Within HSE, YCuMnGe2 in I-4m2 (uniaxial [110] strain of -1.5%) is found to have a volume of 18 Å3/atom. Within r²SCAN, Sn3NbGa2N2 in P3m1 (remark: without LO-TO splitting) is found to have a highest-frequency Γ mode without LO–TO splitting of 501 cm^-1. GaPOS3 in P1 (+1.2% uniaxial strain along [001]) was studied in GGA-PBEsol (remark: without LO-TO splitting), where its highest-frequency Γ mode without LO–TO splitting equals 950 cm^-1. LaPd2Ga in R-3m was studied in r²SCAN, where its electron-phonon resistivity at 300 K equals 20 μΩ-cm. Within GGA-PBEsol, Pb5S4Te in C2/m (remark: doubtful: the gap is so narrow that the bands may be inverted) is found to have a directional harmonic mean hole mass ⟨1/mh*⟩⁻¹ of 0.107 mₑ. Within GGA-PBEsol, AgAlS2 in Pna2_1 (P = 4 GPa) is found to have a wavenumber of the lowest-lying optical phonon at the Brillouin zone centre (negative if imaginary) of 29.25 cm^-1, a mean electronic dielectric constant ε∞ of 6.199 and a long-wavelength refractive index n∞ averaged over polarisation directions of 2.490. In experiments on AgAlS2 (chalcopyrite, I-42d) at ambient pressure, the refractive index is 2.3. Within AK13, BaHgF4 in P4/mmm is found to have a theoretical direct band gap of 3.497 eV. WC-type NbN was studied in GGA-PBEsol (remark: doubtful), where its phonon contribution to the basal-plane electrical resistivity at 300 K equals 27.70 μΩ-cm, its phonon-limited electrical resistivity ρc at 300 K equals 38.73 μΩ-cm, its electron-phonon coupling constant λ equals 0.101 and its electron mean free path at 300 K equals 20.21 nm. When NbN (fcc, Fm-3m) is measured, the resistivity is 78 μΩ cm. When NbN (phase not stated) is measured, the electron–phonon coupling constant is 0.95 (femtosecond pump-probe reflectivity). Within r²SCAN+D4, Ba3ZnO4 in Cmmm is found to have a conduction-band effective mass of 0.38 mₑ. Sn3Ge8Pb in P3m1 ((11-20) plane strained biaxially by -2.25%) was studied in GGA-PBEsol, where its strain-induced change in total energy equals 7.803 meV per atom and its mean in-plane stress (negative in compression) equals -2.167 GPa. W2NbSi6 in Fmmm was studied in GGA-PBEsol (remark: without LO-TO splitting), where its highest-frequency Γ mode without LO–TO splitting equals 417 cm^-1. CaS in P6_3/mmc was studied in DD-PBE0, where its theoretical direct band gap equals 4.302 eV. As measured, CaS (NaCl type, Fm-3m) has a smallest direct gap of 5.34 eV (single crystal, 2 K, direct gap at X point). Within r²SCAN, TaMo5Rh2 in P-4m2 (in the unit cell of TaV5Rh2) is found to have a mean distance to the closest neighbouring atom of 2.470 Å and a mean bond length between the Mo site and its 14 nearest neighbours of 2.803 Å. AuCuIn2Te4 in I-42m was studied in GGA-PBEsol, where its wavenumber of the lowest-lying optical phonon at the Brillouin zone centre (negative if imaginary) equals 30.97 cm^-1. Within r²SCAN, InGaAlN3 in Cmc21 is found to have a wavenumber of the lowest-lying optical phonon at the Brillouin zone centre (negative if imaginary) of 86.51 cm^-1, an average lattice thermal conductivity at 300 K of 64.97 W/(m K) and an average lattice thermal conductivity of the isotopically pure crystal at 300 K of 66.36 W/(m K). Nb4CuAgAl6 in C2/m was studied in GGA-PBEsol, where its Debye temperature from elastic constants equals 466.1 K. Within PBEsol+DMFT, Heusler TaCo2Ga (-3.6% biaxial (001) strain at constant perpendicular cell length) is found to have a theoretical bandgap energy of 0.0 eV. Within rVV10, Ta2TiIr in Fm-3m is found to have a wavenumber of the lowest-lying optical phonon at the Brillouin zone centre (negative if imaginary) of 146.8 cm^-1. Within r²SCAN, La2Ru3Mn in R-3m (remark: without LO-TO splitting) is found to have a highest-frequency Γ mode without LO–TO splitting of 216 cm^-1. Cd4SSe2Te in R3m ((10-10) plane strained biaxially by -1%) was studied in BEEF-vdW, where its strain-induced change in total energy equals 1.409 meV per atom and its mean in-plane stress (negative in compression) equals -0.600 GPa. Pd2Si3 in P6_3/mmc was studied in HSE, where its formation energy equals -0.4 eV atom⁻¹. Within GGA-PBEsol, Ta3W5 in Im-3m is found to have a bulk modulus B of 281 GPa. Within GGA-PBEsol, Fr2Na3Cl5 in C2/m is found to have a volume of 30 Å3/atom. Ti3MnFe2 in P4/mmm (P = 2 GPa) was studied in r²SCAN, where its magnetic moment equals 0.1 μB per atom.